Computed values

r²SCAN predicts that CaAuBi in P63mc has an energy of formation of -0.8 eV per atom.

r²SCAN predicts that AsPtTb in P63mc, no. 186 has an energy of formation of -1.4 eV per atom.

r2SCAN+D3 gives CuH4MgO4 in Pm, no. 6 an energy of formation of -1.3 eV per atom.

r²SCAN gives AuInLa in P-62m, no. 189 an energy of formation of -0.9 eV per atom.